DFT results

According to HSE06, a neutral O interstitial in Al8As7Sb (space group Cm) (48-atom cell) has a calculated maximum gap around the Fermi energy of 1.676 eV and a calculated electronic gap between occupied and empty levels of 1.676 eV.
According to optB86b-vdW, the (110) face of Ru-Pt-Ni-Al compound RuPtNi<sub>2</sub>Al<sub>4</sub> (space group #99) (10.6 Å film) (remark: doubtful: it includes the strain energy of another functional's geometry) has a γ<sub>surf</sub> of 1.82 J/m².
According to HSE06+D3(BJ), a neutral Se vacancy defect (site 1 of 3) in Mo<sub>2</sub>Se<sub>3</sub>Te (space group #6) (24-atom cell) (remark: doubtful: the average over energy may be far from the value at the Fermi level itself, and can even change the other way) has an electronic density of states near the Fermi level (within about 0.4 eV) of 0.206 states/eV per atom.
At the r2SCAN+SOC level, Y at the Zr position in Pb<sub>2</sub>ZrTiO<sub>6</sub> (lead zirconium titanium oxide) (space group #8) (1 in 4) (remark: doubtful: it includes the strain energy of another functional's geometry) shows a substitution energy of 2.70 eV.
At the LAK level, TlHgInBr5Cl (space group P1) shows a calculated band-gap energy of 2.86 eV.
According to r2SCAN+rVV10, a neutral interstitial H atom in TaMoS<sub>2</sub>Te<sub>2</sub> (space group #6) (24-atom cell) (remark: doubtful: the average over energy may be far from the value at the Fermi level itself, and can even change the other way) has an electronic density of states near the Fermi level (within about 0.4 eV) of 0.462 states/eV per atom.
According to PBEsol, a neutral N interstitial in La<sub>3</sub>Si<sub>2</sub>N<sub>3</sub>O<sub>4</sub> (space group #119) (60-atom cell, from the pure elements) has a ΔE<sub>f</sub> of 2.55 eV.
According to HSE06, the (10-11) face of Ti-Pd-Sn compound Ti<sub>2</sub>Pd<sub>2</sub>Sn (space group #166) (11.1 Å film) has an electronic density of states near the Fermi level (within about 0.2 eV) of 0.290 states/eV per atom, a spin polarization ratio near the Fermi energy of 59.27 % and a highest spin magnetic moment among all atomic sites of 1.421 μB.
According to r²SCAN, Rb at the K position in Cs-K-Zn-Sn compound CsKZnSn (space group #38) (1 in 8) has a calculated maximum gap around the Fermi energy of 0.596 eV and a calculated electronic gap between occupied and empty levels of 0.596 eV.
At the SCAN+rVV10 level, C substituting for O (4-fold site) in perovskite YGaO3 (space group Pnma) (1 in 24) shows a net μ<sub>spin</sub> per cell of 2 μB.
According to PBEsol, the (110) surface of BaGa2Al4 (space group Cmmm) (8.6 Å film) has a work function Φ of 3.95 eV.
At the HSE06 level, a neutral Ca vacancy defect in K<sub>3</sub>CaHP<sub>2</sub>O<sub>8</sub> (space group #12) (60-atom cell) shows a calculated maximum gap around the Fermi energy of 5.999 eV, a net μ<sub>spin</sub> per cell of 2 μB and a highest spin magnetic moment among all atomic sites of 0.217 μB.